{"compound": "VNbTi₂O₈", "space_group": "P2/m", "system": "+1.5% biaxial strain parallel to (001), zero out-of-plane strain", "method": "MACE-MPA-0 (machine-learned potential)", "energy relative to the unstrained cell [meV/atom]": 6.172, "mean in-plane stress, positive in tension [GPa]": 5.652}